Simulation summary

Compound, Case, Functional, Remark, Result
the gas-phase abstraction Ru(EtCp)(dmpd) + CH3 → Ru(CH3C(CH2)CHC(CH2)CH2)(EtCp) + CH4, "dmpd: 2,4-dimethylpentadienyl", PW6B95-D3(BJ)//ωB97X-D3(BJ), the same calculation in ωB97M-V missed its lab check on transition metals' reaction enthalpies, ΔH_rxn at 298 K -40.4 kJ mol⁻¹
"TiO2 (anatase, 12 f.u.) with 2 of the Ti sites occupied by Gd and 1 of the O sites vacant", "lowest arrangement found, stress-free, space group P1", r2SCAN+rVV10, not checked against measurements; the anatase cell is partly reconstructed, average bond length at the Ti sites 1.915 Å; shortest Ti–X bond (X = any bonded atom) 1.798 Å; ECN of Ti 5.1; maximum displacement d_max of Ti from its ideal site 0.67 Å; average bond length at the Gd sites 2.321 Å; shortest Gd–X bond (X = any bonded atom) 2.192 Å